DFT results

| Formula | System | Functional | Remark | Result |
|---|---|---|---|---|
| bromine replacing one host atom in the outermost plane of the ruthenium (10-11) surface | optimized geometry has Br off its nominal site | rev-vdW-DF2 | - | vertical offset of Br above the highest atoms of the clean substrate 1.58 Å; Br displacement from the ideal lattice site 1.97 Å; d_min(Br–Ru) 2.54 Å; Bader effective charge of Br -0.34 e; maximum atomic displacement d_max in the host 0.06 Å |
| Rh substituted at the Mo position in non-crystalline MoN | site-averaged | r2SCAN meta-GGA | not checked against measurements; a learned potential made the glass; only 2 sites gave a value; sites were chosen for an easy hop of the host's atom | impurity–vacancy binding energy with a neighboring V_Mo (positive values mean attraction) 0.15 eV; Q − Q_self for the vacancy hop, with Mo as the self-diffusing atom (barrier difference less binding) -0.77 eV |
| gaseous ZrOCl | name: chlorooxozirconium | binary-encounter-Bethe (BEB) theory on Hartree-Fock orbitals with an ωB97M-V threshold | not checked against measurements; Hartree-Fock's electronic state may differ from DFT's | σ_max (total electron-impact ionization) 9.16 Å²; electron energy E_max at peak ionization cross section 72 eV |
| one Ta atom on free-standing monolayer 1H-MoSe2 with one Se vacancy in the upper face | - | r²SCAN+rVV10 | this method missed its lab check; the path crosses beside the opening | transition-state energy relative to the isolated atom, for passage through the sheet -2.23 eV; ΔETS for passing through the sheet (ref. bulk Ta) 6.08 eV; saddle-point energy for permeation through the sheet, relative to an adatom on the pristine sheet 0.28 eV |
| gaseous SeO2F2 | name: difluorodioxoselenium | binary-encounter-Bethe (BEB) theory on Hartree-Fock orbitals with an ωB97M-V threshold | not checked against measurements | total electron-impact ionization cross section at 15 eV 0.0794 Å²; total electron-impact ionization cross section at 20 eV 0.743 Å²; total electron-impact ionization cross section at 30 eV 2.74 Å²; total electron-impact ionization cross section at 50 eV 5.11 Å²; total electron-impact ionization cross section at 70 eV 6.16 Å²; total electron-impact ionization cross section at 100 eV 6.64 Å² |
| gas-phase reaction Nb(NEtMe)5 → Nb(NHMe)(NEtMe)4 + C2H4 | - | ωB97M-V//PBE0-D3(BJ) | not checked against measurements | ΔH‡_298K for a single step 293.7 kJ mol⁻¹; single-step Gibbs free energy barrier at 298 K and 1 bar 292 kJ mol⁻¹; single-step Gibbs free energy barrier at 500 K and 1 bar 290 kJ mol⁻¹; single-step Gibbs free energy barrier at 700 K and 1 bar 289 kJ mol⁻¹ |
| gas-phase dissociative attachment (e + Si(SiH3)Cl2 → SiH3 + SiCl2⁻) | - | CCSD(T)//ωB97X-D3(BJ) | not checked against measurements | reaction threshold energy from thermochemistry at 0 K 0.33 eV |
| TiCl3* on Al-terminated Al3Ti(110) | - | detailed balance with unit sticking on RPBE//rev-vdW-DF2 | the same calculation in rev-vdW-DF2 missed its lab check on binding energies | log10 k_des (s⁻¹) at 200 °C 2.1; log10 k_des (s⁻¹) at 300 °C 4.7; log10 k_des (s⁻¹) at 400 °C 6.6 |